1. PdCd (space group P4/mmm): PBEsol + Boltzmann transport (remark: the same calculation in r2SCAN missed its lab check) electron-phonon resistivity at 673 K along [100] 9.59 μΩ·cm, ρc(673 K), phonon-limited 4.84 μΩ·cm, average electrical resistivity over crystal directions at 673 K, phonon scattering only 7.23 μΩ·cm
2. hexagonal Si2V: PBEsol + Boltzmann transport (remark: the same calculation in r2SCAN missed its lab check) electron-phonon resistivity at 673 K along [100] 129 μΩ·cm, ρc(673 K), phonon-limited 64.6 μΩ·cm, average electrical resistivity over crystal directions at 673 K, phonon scattering only 96.9 μΩ·cm